Computed values

Formula, System, Method, Remark, Result
atomic I adsorbed on Ni-terminated δ-Ni2Si(100) (axes b < a < c) precovered with 2.9 PF3 per nm², 1.05 nm² cell, r²SCAN+rVV10//rev-vdW-DF2, the same calculation in rev-vdW-DF2 missed its lab check on clean surfaces, ΔE_ads (negative for stable adsorption) -3.01 eV; adsorption energy difference from the bare surface (positive if weaker) 0.22 eV
OH adsorbed on amorphous Ta2O5 with 4.7 OH per nm², "intact molecule, surface coverage 0.79 nm^-2", ωB97M-V//r²SCAN+rVV10, "not checked against measurements; one small patch, and a learned potential made the glass; the surface is metastable, as it has a lower form; at best metastable, as a reacted form is lower in r2SCAN+rVV10", binding energy to the surface (negative if bound) -0.97 eV
CO adsorbed on TiN(111) terminated by a complete F layer on the sites of the next N layer, "intact molecule, surface coverage 1.08 nm^-2", r²SCAN+rVV10, not checked against measurements; an idealized termination; a bond of the surface opens, binding energy to the surface (negative if bound) -0.20 eV
BH3 adsorbate on Ru(10-15) precovered with acetylacetonate (acac) at an areal density of 1.8 nm⁻², "1.69 nm² cell, acac: acetylacetonate", r²SCAN+rVV10//rev-vdW-DF2, the same calculation in rev-vdW-DF2 missed its lab check on clean surfaces, ΔE_ads (negative for stable adsorption) -3.21 eV
OH adsorbed on bare IrO2(110), "coverage 0.83 per nm², intact", RPBE, the same calculation in r2SCAN+rVV10 missed its lab check; the thin slab distorts, binding energy to the surface (negative if bound) -2.99 eV
adsorbed AlH2Cl on θ-CuAl2(101) with mixed Al/Cu termination, -, rev-vdW-DF2, this method missed its lab check, "ΔE_ads (negative for stable adsorption) -1.51 eV; reaction energy of formation from solid aluminum, gaseous HCl and gaseous H2 -1.69 eV"
Al(EtCp)(N(CH₃)₂)2* on Al/Ru-terminated RuAl(110), -, optB88-vdW//rev-vdW-DF2, "the same calculation in rev-vdW-DF2 missed its lab check; an adsorbate's ring lies on the surface, and has nearly left its metal", "ΔE_ads (negative for stable adsorption) -4.02 eV; formation energy referenced to solid Al and gas-phase CH4, NH3 and H2 5.97 eV"
trifluoroacetylacetone (enol) adsorbed on bare C54-TiSi2(001), "intact molecule, surface coverage 0.64 nm^-2", r²SCAN+rVV10 in VASP, "not checked against measurements; the thin slab distorts; the surface is metastable, as it has a lower form", binding energy to the surface (negative if bound) -3.07 eV
"SiF4 adsorbed on hydroxylated m-HfO2(001), 7.6 bridging OH nm⁻²", "intact molecule, surface coverage 0.95 nm^-2", HSE06-D3//r²SCAN+rVV10, not checked against measurements, binding energy to the surface (negative if bound) -1.49 eV
NO on an isolated monolayer of WSe2, "intact molecule, surface coverage 0.66 nm^-2", HSE06-D3//r²SCAN+rVV10, not checked against measurements, binding energy to the surface (negative if bound) -0.15 eV
H2 on Ir(100), -, rev-vdW-DF2, "this method missed its lab check; some starts fell apart, so it may be short-lived", ΔE_ads (negative for stable adsorption) -0.05 eV
octafluorocyclobutane adsorbed on bare AlN(10-10), "intact molecule, surface coverage 1.08 nm^-2", rev-vdW-DF2//r²SCAN+rVV10, not checked against measurements, binding energy to the surface (negative if bound) -0.44 eV
"Sn(NMe2)4 adsorbed on θ-TaN(0001), with a full layer of NH in the places of the next N", "intact molecule, surface coverage 1.12 nm^-2", rev-vdW-DF2, not checked against measurements; an idealized termination, binding energy to the surface (negative if bound) -0.77 eV
"C2H4 adsorbed on Ge(100)-(2×1), with one Cl on each dimer atom", "coverage 0.78 per nm², intact", ωB97M-V//r²SCAN+rVV10, "not checked against measurements; at best metastable, as a reacted form is lower in r2SCAN+rVV10", binding energy to the surface (negative if bound) -0.17 eV
H2 adsorbed on Rh(100), -, optB88-vdW//rev-vdW-DF2, "the same calculation in rev-vdW-DF2 missed its lab check; some starts fell apart, so it may be short-lived", ΔE_ads (negative for stable adsorption) -0.07 eV
SiH3CH3 on CoSi(100) with mixed Co/Si termination and an iPr-amd precoverage of 1.3 per nm², "1.56 nm² cell, iPr-amd: N,N'-diisopropylacetamidinate", optB88-vdW//rev-vdW-DF2, the same calculation in rev-vdW-DF2 missed its lab check on clean surfaces; it may split as it lands, ΔE_ads (negative for stable adsorption) -1.07 eV
adsorbed Al(iPr-amd)(C2H5)2 on NiAl(100) with Al termination, "iPr-amd: N,N'-diisopropylacetamidinate", r²SCAN+rVV10//rev-vdW-DF2, the same calculation in rev-vdW-DF2 missed its lab check; a bond is so stretched that an adsorbate may be little more than its pieces, "ΔE_ads (negative for stable adsorption) -2.44 eV; formation energy referenced to solid Al and gas-phase CH4, NH3 and H2 6.96 eV"
SiH4 adsorbed on Mo(110) precovered with 2.3 acac per nm², "1.75 nm² cell, acac: acetylacetonate", rev-vdW-DF2, this method missed its lab check on clean surfaces; an adsorbed state may be short-lived; it may split as it lands; the layer has a lower arrangement that the search missed, ΔE_ads (negative for stable adsorption) -2.26 eV
SiH3Cl adsorbed on Si-terminated Mo3Si(110) precovered with 5.9 I per nm², 1.35 nm² cell, rev-vdW-DF2, this method missed its lab check on clean surfaces, ΔE_ads (negative for stable adsorption) -0.22 eV
SiH2I2 adsorbed on Si-terminated NiSi2(111) precovered with 15.6 Si per nm², 1.15 nm² cell, rev-vdW-DF2, this method missed its lab check on clean surfaces, ΔE_ads (negative for stable adsorption) -0.49 eV; adsorption energy difference from the bare surface (positive if weaker) 0.05 eV
OH on the fluorinated (001) surface of monoclinic ZrO2 carrying 7.5 bridging F atoms per nm², "intact molecule, surface coverage 0.93 nm^-2", r²SCAN+rVV10, not checked against measurements, binding energy to the surface (negative if bound) -1.26 eV
acetylacetone (enol) adsorbed on bare amorphous Al2O3, "intact molecule, surface coverage 0.90 nm^-2", HSE06-D3//r²SCAN+rVV10, "not checked against measurements; one small patch, and a learned potential made the glass; at best metastable, as a reacted form is lower in r2SCAN+rVV10", binding energy to the surface (negative if bound) -2.26 eV
SiHCl3 adsorbed on Si-terminated CoSi2(111) precovered with 2.7 Me-amd per nm², "1.49 nm² cell, Me-amd: N,N'-dimethylacetamidinate", r²SCAN+rVV10//rev-vdW-DF2, the same calculation in rev-vdW-DF2 missed its lab check on clean surfaces; the layer has a lower arrangement that the search missed, ΔE_ads (negative for stable adsorption) -0.45 eV
"SiHCl3 adsorbed on fluorinated rutile TiO2(110), with 5.2 terminal F and 5.2 bridging F per nm²", "coverage 0.87 per nm², intact", r²SCAN+rVV10, "not checked against measurements; depends on the slab's thickness; the surface is metastable, as it has a lower form; at best metastable, as a reacted form is lower in r2SCAN+rVV10", binding energy to the surface (negative if bound) -0.37 eV